First-principles data

PET-OMat-S (machine-learned potential) gives MnCoPd2Ni8 [P-1] a volume of 11.8 Å^3/atom.
DFT-PBEsol gives FeCoPtNi [P2/m, No. 10] ((100)-plane biaxial strain: +2%) a volume of 12.3 Å^3/atom.
DFT-r2SCAN predicts that TiMoRu$_2$ [P4/mmm, No. 123] has a volume of 14.6 Å^3/atom.
PET-MAD-S 1.6 (machine-learned potential) gives Ni$_2$PtAl$_3$ [P3m1, No. 156] a volume of 13.4 Å^3/atom.